Computed values

gaseous Se(SiMe3)2⁻, doublet, anion of: bis(trimethylsilyl)selenium by ωB97X-D3(BJ) (remark: the ion is at best metastable) -> shortest Se-Si distance (center to ligand) 2.207 Å, longest Se-Si distance (center to ligand) 2.989 Å, Si-Se-Si angle 89 degrees